Calculated properties

At the HSE06 level, cubic Ti₃AlC [Pm-3m, no. 221] (ε_biax = +1.2% in the (001) plane) (remark: without LO-TO splitting) shows a highest zone-center phonon frequency of 730 cm⁻¹.
At the PBEsol level, tetragonal AuPd₂Zn [P4/mmm, no. 123] shows a lowest optical phonon at the zone centre (negative if imaginary) of 84.98 cm⁻¹.
According to PET-OMAD-S (machine-learned potential), Au6Sb3TeSe2 [Cm] has a formation energy of -0.03 eV per atom.
At the PBEsol level, rhombohedral ZnCd₄S₂Se₃ [R3m, no. 160] (ε_biax = -1% in the (0001) plane) shows an energy relative to the unstrained cell of 1.455 meV/atom and a mean in-plane stress, positive in tension of -0.918 GPa.
At the r2SCAN+rVV10 level, cubic HfPdAgCd [F-43m, no. 216] shows a density of states within about 0.2 eV of the Fermi level of 0.602 states/eV per atom and a mean Fermi velocity of 4.928 10⁵ m/s.
According to vdW-DF-cx, monoclinic Cs₂Pb₂Br₃Cl₃ [Cm, no. 8] (remark: doubtful: it includes the strain energy of another functional's geometry) has a formation energy of -1.59 eV per atom.
At the MACE-MPA-0 (machine-learned potential) level, hexagonal ZrAuCu [P-6m2, no. 187] shows a lowest optical phonon at the zone centre (negative if imaginary) of 76.51 cm⁻¹.
At the MACE-MPA-0 (machine-learned potential) level, orthorhombic Pd₃Au [Pmm2, no. 25] shows an energy relative to the Pm-3m structure of 36.99 meV/atom.
At the PET-OMat-S (machine-learned potential) level, monoclinic Ba₃Mg₂As₄ [C2/m, no. 12] shows a formation energy of -0.98 eV per atom.
At the PET-OMAD-S (machine-learned potential) level, CsGaH2 [Cmcm] (remark: without LO-TO splitting) shows a highest zone-center phonon frequency of 1576 cm⁻¹.
At the r2SCAN+rVV10 level, Mg4Mn4Si3Ge [I4mm] (+1.5% uniaxial strain along [110]) (remark: not the ground state; doubtful: the cells may be in different spin or electronic states, so their differences needn't come from the stated change) shows a net magnetic moment of 0.94 μB per atom.
According to r²SCAN, trigonal InGaAl₄P₆ [P3m1, no. 156] (ε_biax = -1% in the (0001) plane) has a strain normal to the (0001) plane of 0.512 %.